A slab model of the (110) surface of Hf<sub>2</sub>Pt<sub>3</sub>Pd (about 7 Å thick, with Au for the outermost Pd) was studied in v2-sregTM, where its electron work function equals 4.54 eV. The (10-10) surface of V3Mo3Sb2 [R32] (8.1 Å film) was studied in r2SCAN+SOC (remark: doubtful: it includes the strain energy of another functional's geometry), where its surface energy per unit area equals 2.07 J/m^2. A F substitutional on O (next to 1 Ca and 2 Sn) in K<sub>2</sub>CaSnO<sub>4</sub> [P2/m] (1 in 16) was studied in HSE06 hybrid DFT (remark: doubtful: it includes the strain energy of another functional's geometry), where its energy of substitution equals 0.04 eV. InAl<sub>4</sub>AsSb<sub>3</sub>P [Cm] was studied in r2SCAN+D3(BJ), where its m<sub>h</sub>* (harmonic average over directions) equals 0.298 mₑ. A Mn substitutional on vanadium in inverse trirutile WV<sub>2</sub>O<sub>6</sub> (1 in 8) was studied in HSE12s, where its net magnetic moment of the simulation cell (spin only) equals 18 Bohr magnetons and its largest local magnetic moment (spin contribution) equals 3.755 Bohr magnetons. PtCu<sub>5</sub> [P4/mmm] was studied in optPBE-vdW, where its mean density of states in a window of roughly ±0.4 eV centred on E<sub>F</sub> equals 0.406 states/eV per atom. The (100) surface of TaCo4Ga3 [I4/mmm] (8.2 Å film) was studied in r2SCAN+rVV10, where its net magnetization equals 0.40 μB/atom. A S substitutional on As (site 1 of 4) in Ga<sub>2</sub>AlBAs<sub>4</sub> [Cm] (1 in 36) was studied in r2SCAN meta-GGA, where its cell length a equals 12.73 Å, its unit cell dimension b equals 3.862 Å, its c-axis lattice parameter equals 6.706 Å, its average nearest-neighbor distance at the 4-coordinate dopant site equals 2.417 Å and its relative variation of the volume per atom equals -0.157 %.